Simulation summary

Ru3CoY2Si4 [No. 115] by r2SCAN, with independent particles => 365 nm k value of the film 1.83, index of refraction of the film at 365 nm 2.42
Rh3Th7 [No. 186] by r2SCAN, with independent particles => 365 nm k value of the film 2.71, index of refraction of the film at 365 nm 2.07
Zn4Au8Sr [No. 139] by r2SCAN, with independent particles => 365 nm k value of the film 2.14, index of refraction of the film at 365 nm 1.15
monoclinic iron(III) arsenate [No. 14] by r2SCAN with the gap of HSE06, with independent particles => 365 nm k value of the film 0.00, index of refraction of the film at 365 nm 2.07
Hf4C3O [No. 166] by r2SCAN, with independent particles => 365 nm k value of the film 1.42, index of refraction of the film at 365 nm 3.03
Th5Ge4S [No. 87] by r2SCAN, with independent particles => 365 nm k value of the film 2.25, index of refraction of the film at 365 nm 2.71
Tl2Pr [No. 65] by r2SCAN, with independent particles => 365 nm k value of the film 2.75, index of refraction of the film at 365 nm 1.82
Sc3SiTe2 [No. 12] by r2SCAN+rVV10, with independent particles => 365 nm k value of the film 1.71, index of refraction of the film at 365 nm 2.76
Cr2F5 [C2/c] by r2SCAN with the gap of HSE06, with independent particles => 365 nm k value of the film 0.21, index of refraction of the film at 365 nm 1.78
WBi3O7 [No. 5] by r2SCAN+U with the gap of HSE06, with independent particles => 365 nm k value of the film 0.47, index of refraction of the film at 365 nm 3.09
Heusler SnPd2Sc [No. 225] by r2SCAN, with independent particles => 365 nm k value of the film 2.23, index of refraction of the film at 365 nm 2.76
Mn6LuGe6 [No. 191] by r2SCAN, with independent particles => 365 nm k value of the film 2.52, index of refraction of the film at 365 nm 3.05